Calculated properties

r2SCAN+rVV10 gives a free-standing (100) film of 8 cation layers cut from antipolar orthorhombic (Pbca) ZrO2 (indexed on a 10.1 × 5.3 × 5.1 Å cell, bare) (remark: not checked against measurements) a mean cation Bader charge QB in cation layer 1 from the surface, averaged over the upper and lower faces of 2.58 e, a mean cation Bader charge QB in cation layer 2 from the surface, averaged over the upper and lower faces of 2.67 e, a mean cation Bader charge QB in cation layer 3 from the surface, averaged over the upper and lower faces of 2.68 e and a mean cation Bader charge QB in cation layer 4 from the surface, averaged over the upper and lower faces of 2.68 e. r2SCAN+rVV10 predicts that a free-standing (-111) film of 5 cation layers cut from monoclinic (P21/c) HfO2 (at -3% biaxial strain, bare) (remark: not checked against measurements) has a mean cation Bader charge QB in cation layer 1 from the surface, averaged over the upper and lower faces of 2.62 e, a mean cation Bader charge QB in cation layer 2 from the surface, averaged over the upper and lower faces of 2.64 e and a mean cation Bader charge QB in cation layer 3 from the surface, averaged over the upper and lower faces of 2.64 e. r2SCAN+rVV10 gives the 6-cation-layer free-standing (10-10) slab of hexagonal wurtzite AlN (P63mc) (lateral cell dimensions optimized, as-cut areas used, no adsorbates) (remark: not checked against measurements) a mean cation Bader charge QB in cation layer 1 from the surface, averaged over the upper and lower faces of 2.38 e, a mean cation Bader charge QB in cation layer 2 from the surface, averaged over the upper and lower faces of 2.41 e and a mean cation Bader charge QB in cation layer 3 from the surface, averaged over the upper and lower faces of 2.42 e. r2SCAN+rVV10 predicts that a free-standing (11-20)-cut membrane of corundum-structured Al₂O₃ (R-3c) comprising 6 cationic layers (4.8 × 4.8 × 13.0 Å cell setting, -2% equibiaxial strain, adsorbate-free) (remark: not checked against measurements) has a mean cation Bader charge QB in cation layer 1 from the surface, averaged over the upper and lower faces of 2.50 e, a mean cation Bader charge QB in cation layer 2 from the surface, averaged over the upper and lower faces of 2.51 e and a mean cation Bader charge QB in cation layer 3 from the surface, averaged over the upper and lower faces of 2.52 e. r2SCAN+rVV10 gives a substrate-free TiO₂ film (tetragonal rutile, P42/mnm) with (110) orientation and 4 layers of cations (both in-plane lattice parameters strained by +2%, bare faces) (remark: not checked against measurements) a mean cation Bader charge QB in cation layer 1 from the surface, averaged over the upper and lower faces of 2.31 e and a mean cation Bader charge QB in cation layer 2 from the surface, averaged over the upper and lower faces of 2.34 e. r2SCAN+rVV10 gives a free-standing (101) film of 5 cation layers cut from tetragonal (P42/nmc) Hf0.5Zr0.5O2 (indexed on a 3.6 × 3.6 × 5.2 Å cell, Hf and Zr in alternate planes, with 2 × (O replaced by NH) on each face per 45 Å² cell) (remark: not checked against measurements; sensitive to the arrangement of H) an average cation Bader charge in cation layer 1 (counted from the surface with the higher vacuum level) of 2.63 e, an average cation Bader charge in cation layer 2 (counted from the surface with the higher vacuum level) of 2.69 e, an average cation Bader charge in cation layer 3 (counted from the surface with the higher vacuum level) of 2.69 e, an average cation Bader charge in cation layer 4 (counted from the surface with the higher vacuum level) of 2.69 e and an average cation Bader charge in cation layer 5 (counted from the surface with the higher vacuum level) of 2.62 e. r2SCAN+rVV10 predicts that a free-standing (001) film of 6 cation layers cut from β (C2/m) Ga2O3 (indexed on a 12.2 × 3.0 × 5.8 Å cell, 2×1 cell, with 1 × (O replaced by 2 Cl) on each face per 37 Å² cell) (remark: not checked against measurements) has a mean cation Bader charge QB in cation layer 1 from the surface, averaged over the upper and lower faces of 1.88 e, a mean cation Bader charge QB in cation layer 2 from the surface, averaged over the upper and lower faces of 1.95 e and a mean cation Bader charge QB in cation layer 3 from the surface, averaged over the upper and lower faces of 1.95 e. r2SCAN+rVV10 gives a substrate-free GeO₂ film (tetragonal rutile, P42/mnm) with (110) orientation and 6 layers of cations (zero adsorbate coverage) (remark: not checked against measurements) a mean cation Bader charge QB in cation layer 1 from the surface, averaged over the upper and lower faces of 2.51 e, a mean cation Bader charge QB in cation layer 2 from the surface, averaged over the upper and lower faces of 2.59 e and a mean cation Bader charge QB in cation layer 3 from the surface, averaged over the upper and lower faces of 2.59 e.